First-principles data

PBE+D3(BJ) predicts that a sheet of NbWS2Se2 in Pm (2 layers) has a work function of 5.55 eV.
PBEsol predicts that a (11-20)-oriented surface of NiPd in R-3m, No. 166 (5.3 Å film) has a surface energy of 2.11 J/m².
PET-MAD-S 1.6 (machine-learned potential) predicts that a (100)-oriented surface of O3SnZn in C2/m, No. 12 (12.6 Å film) has a surface energy of 0.75 J/m².
revPBE gives a neutral boron self-interstitial (B_{i}) in B4Mo in Immm, No. 71 (25-atom cell) a density of states within about 0.4 eV of the Fermi level of 0.155 states/eV per atom.
PBE+D3(BJ) gives an isolated sheet of Pt2SSe2Te in P3m1, No. 156 (3 layers) a density of states within about 0.2 eV of the Fermi level of 0.246 states/eV per atom.
rigid-ion Morse (force field) predicts that ordered Mg0.25Zn0.75O in P-43m, No. 215 has a bulk modulus of 143 GPa.
PBEsol predicts that the (0001) surface of ilmenite-type MnNiO3 in R-3 (13.7 Å film) (remark: not the ground state; doubtful) has a largest spin moment on one atom of 2.842 μB.
PBE+D3(BJ) gives a (111)-oriented surface of α′-Ag3In in Pm-3m, No. 221 (9.8 Å film) a density of states within about 0.2 eV of the Fermi level of 0.419 states/eV per atom.
PBE gives a (010)-oriented surface of AsIn3NP in Cm, No. 8 (8.1 Å film) an electron affinity of 4.32 eV.
HSE06 gives an isolated sheet of MoSeTe in P63mc, No. 186 (1 layer) (remark: doubtful) an ionization potential of 5.12 eV.
HSEsol predicts that GeSiO4 in P-421m has a calculated smallest direct gap of 4.960 eV.
r2SCAN gives a (110)-oriented surface of rocksalt PbSe (8.8 Å film) a surface energy of 0.30 J/m².